When SrSc2IrO6 (P-3m1, No. 164) is calculated with r2SCAN, the volume per atom is 11.9 Å³/atom.
We ran r²SCAN+U on Ni2InGaO5 (P-1, No. 2) and found that its volume per atom is 10.7 Å³/atom.
We ran r2SCAN on MgAl2SiO6 (C2, No. 5) and found that its volume per atom is 9.7 Å³/atom.
When Sr2CaH6 (P-62m, No. 189) is calculated with r2SCAN, the volume per atom is 13.6 Å³/atom.